DFT results

* cubic CaTcF₆ (Fm-3m, cubic), neutral Ca vacancy (V_Ca), 32-atom cell, chemical potentials of the pure elements: r2SCAN defect formation energy 7.6 eV
* LuSi2NbO8 (I-4), neutral Nb vacancy, 48-atom cell, from the pure elements: PBEsol defect formation energy 16.7 eV
* hexagonal MnBr₂ (P6₃mc, hexagonal), neutral Mn vacancy (V_Mn), 24-site supercell, μ_Br at the Br-rich limit: r2SCAN-L (remark: doubtful: it includes the strain energy of another functional's geometry) defect formation energy -0.8 eV
* tetragonal Sr₃ScIn₁₂ (P4/mmm, tetragonal), neutral In vacancy (V_In) (site 5 of 5), 32-atom cell, chemical potentials of the pure elements: WC (remark: doubtful: it includes the strain energy of another functional's geometry) defect formation energy 1.0 eV